First-principles data

Task: estimate the PET-OMat-S (machine-learned potential) result for IrCo₃GeSi₃ (space group R3).
Answer: bulk modulus B 201 GPa

Q: What does PBE give for SnTiC2 (space group R-3m) (-1.2% biaxial strain in the (0001) plane)?
A: The D(E) averaged from about 0.2 eV below to about 0.2 eV above E_F is 0.239 states/eV per atom, the ⟨v_F⟩ is 5.289 10⁵ m/s, the strain energy per atom is 4.820 meV per atom and the average of the two in-plane principal stresses (tension taken as positive) is -5.293 GPa.

Q: What does PBEsol give for SiGe (space group C2/c) (at 1.5 GPa) (remark: doubtful)?
A: The average electron effective mass is 0.26 m₀.

Q: What does SevenNet-l3i5 (machine-learned potential) give for Rb₂WCl₆ (space group Fm-3m) (on the lattice of Cs2WCl6)?
A: The bulk modulus B is 6 GPa.